| crystal | symmetry | system | theory | result |
|---|---|---|---|---|
| Mn6CoRu | Cmmm | - | DFT-r2SCAN | shear modulus μ 76 GPa; Young modulus 187 GPa |
| BeGaAlTe4 | I-4 | - | Boltzmann equation in r²SCAN | fraction of the phonon thermal conductivity carried by interband tunneling at 300 K (r2SCAN BTE) 0.41 %; highest-to-lowest directional ratio of lattice thermal conductivity κ_l at 300 K obtained by solving the BTE with r2SCAN force constants 1.06; smallest eigenvalue of the κ_L tensor at 300 K (r2SCAN-BTE) 8.27 W m⁻¹ K⁻¹; average phonon linewidth-to-frequency ratio at 300 K from the Boltzmann transport equation with r2SCAN 0.64 %; r2SCAN direction-averaged lattice thermal conductivity κ_L at 300 K 8.42 W m⁻¹ K⁻¹ |
| BaRuGe | P4/nmm | - | DFT-r2SCAN | E_form -0.5 eV/atom |
| FeVMoO7 | P-1 | - | HSE06, on the structure from r²SCAN+U+rVV10 | electronic dielectric constant 4.07 |
| CuCrF6 | R-3 | - | r²SCAN+U | incompressibility 57 GPa |
| BaZr(BO3)2 | R-3c | - | r²SCAN with the gap of HSE06, with independent particles | maximum principal long-wavelength index of refraction 1.79; single-oscillator energy E_0 11.1 eV |
| Na2ZnS2 | Ibam | - | DFT-HSE06 | theoretical E_g (direct) 3.49 eV; crystal density 2.74 g/cm³; ΔE vs. competing phases 8 meV atom⁻¹ |
| TaWB | P4/mbm | - | r²SCAN, from the optical spectrum | Drude plasma frequency 4.16 eV |
| Ba3Ta2O8 | I41/a | (101) surface | DFT-r2SCAN | ionization potential (IP) 5.2 eV |
| MgGa2SiN4 | I-42m | - | DFT-HSE06 | HSE06 conduction-band complexity factor 1; HSE06 electron effective mass along the lightest direction 0.28 mₑ; HSE06 electron effective mass along the heaviest direction 0.37 mₑ; HSE06 minimum direct CB1–CB2 splitting near the CBM 0.37 eV; assured electron complexity factor (HSE06) 1; assured m*_DOS,e (HSE06) 0.30 mₑ |
| (103)-oriented HfTi2N2 surface | Immm | - | DFT-r2SCAN | surface energy γ 1.8 J/m² |
| SrSn3Se4 | Pm-3m | - | r²SCAN+rVV10 | crystal density 5.68 g/cm³; atomisation energy per atom 3.81 eV/atom; electronic density of states at the Fermi level N(E_F) 0.007 per eV per atom |
| Li2PbGeS4 | I-42m | - | DFT-HSE06 | volume 21 A^3/atom |
| SrCu9Zn2 | I4_1/amd | - | DFT-r2SCAN | total magnetic moment per atom 0.0 Bohr magnetons per atom |
| HoMgIn | P-62m | - | r²SCAN+rVV10 | shear modulus μ 47 GPa; Young modulus 113 GPa |
| Rh4Ge3As | Pm | - | a learned potential, harmonic, on a structure that the potential relaxed and DFT didn't | wavenumber of the lowest-lying q = 0 optical phonon computed with an ML potential (negative for an unstable mode) 99 cm^-1; ML-potential frequency of the top Gamma-point phonon excluding the LO shift 276 cm^-1; lowest phonon frequency at cell-doubling wavevectors from a machine-learning potential (negative if imaginary) 52 cm^-1; largest imaginary phonon frequency from a machine-learning potential (given as negative, 0 if none) 0 cm^-1; phonon ω_max (MLIP) 285 cm^-1; mean phonon frequency ⟨ω⟩ (MLIP) 180 cm^-1 |